DFT results

| Formula | Space group | Functional | Remark | Energy of mixing from Ni2Ge3O8 and Cu2Ge3O8 in the C2/m structure [meV/atom] |
|---|---|---|---|---|
| CuNiGe3O8 | #8 | LDA+U+SOC | doubtful: it includes the strain energy of another functional's geometry | 0.620 |